| formula | symmetry | theory | E_form [eV/atom] |
|---|---|---|---|
| AlNi4U | F-43m, cubic | DFT (LDA) | -0.3 |